DFT results

According to mBJ, rhombohedral KTlCl2 in R-3m has a calculated max. energy gap near EF of 5.359 eV and a calculated gap between the highest occupied and lowest unoccupied levels of 5.359 eV.
According to HSEsol, the monoclinic Pb4SnSe2Te3(010) surface in Cm (film 8.9 angstroms in thickness) has a calculated Eg of 1.39 eV.
At the mBEEF level, the trigonal ScHf2N3(10-10) surface in P-3m1 (film 11.0 angstroms in thickness) shows an average DOS within approximately ±0.2 eV of the Fermi level of 0.257 states/eV per atom.
According to HSE, the tetragonal LaIrGe2Si(100) surface in I4mm (film 8.8 angstroms in thickness) (remark: doubtful: it includes the strain energy of another functional's geometry) has a surface energy per unit area of 1.21 J/m2.
According to r²SCAN, the tetragonal ordered CoGa0.2Al0.8(110) surface in P4/mmm (film 8.0 angstroms in thickness) has a mean nearest-neighbour distance of 2.409 Å, a distance between the top and bottom atomic planes of the slab of 6.465 Å and a minimum distance between any two atoms of 2.361 Å.
According to rev-vdW-DF2, a 2D sheet of trigonal SrPbZn2O2S2 in P3m1 (1-layer) has a mean nearest-neighbour distance of 2.266 Å, a separation of the outermost nuclei along the surface normal of 8.009 Å and an a-axis length of 4.066 Å.
At the GGA-PBEsol level, a neutral Sn-on-Si antisite (site 3 of 3) in SnGePbSi5 in Cm (32-atom cell, from the pure elements) shows a formation energy of 0.04 eV.
According to HSE, a neutral O interstitial in AgS2 in P2/c (24-atom cell, S-rich) (remark: doubtful: it includes the strain energy of another functional's geometry) has a formation energy of -0.71 eV.
At the r²SCAN level, Mo_Ru in tetragonal TaRuCu2 in I4/mmm (1 in every 9 substituted) shows a substitutional energy of 1.34 eV.
At the GGA-PBEsol level, the trigonal Pb2CdTe3(11-20) surface in P-3m1 (film 11.1 angstroms in thickness) shows a calculated direct gap Eg,dir of 0.599 eV.
At the r2SCAN+rVV10 level, tetragonal Hf2TaNi in P4/mmm shows a cell volume per atom of 17.7 Å³/atom.
At the GGA-PBEsol level, monoclinic Al2Ga3NP4 in C2 shows a formation energy of -0.51 eV per atom.